tetragonal Ag3 Mg5 (I4/mcm, #140), interstitial helium by DFT-r2SCAN (remark: in a cell of 16 atoms) -> volume that one added He atom takes up 16.0 Å³
orthorhombic Pd2 Te1 (Pnma, #62), interstitial helium by DFT-r2SCAN (remark: with one Pd atom pushed out of its site) -> volume that one added He atom takes up 13.0 Å³
monoclinic Pt3Si, interstitial helium by DFT-r2SCAN -> volume that one added He atom takes up 12.3 Å³, change of the cell's net moment with one He atom added 0.00 μB